First-principles data

1. trigonal V2N in #162, Ti in solid solution, rich limits set by the pure elements or spontaneous vacancies, ignoring other compounds: DFT-r2SCAN (remark: this method missed its lab check; this route is in doubt) activation energy for V-vacancy-mediated diffusion at equilibrium under V-rich conditions, referenced to the most stable site 5.31 eV, activation energy for V-vacancy-mediated diffusion at equilibrium under N-rich conditions, referenced to the most stable site 3.67 eV